With r²SCAN with HSE06 band edges, we obtain for sulfur on the tin site (S_Sn) in SnS2 (tin(IV) sulfide) [#227] (in the growth limit that most favours this defect) (remark: further charges may be stable) a formation energy with Fermi level in mid gap of 1.97 eV.